First-principles data

* orthorhombic MgSnN2, (010) facet, against: water: HSE06, with the vacuum from r²SCAN E_vac − E_VBM (HSE06) 6.03 eV, HSE06 electron affinity 3.71 eV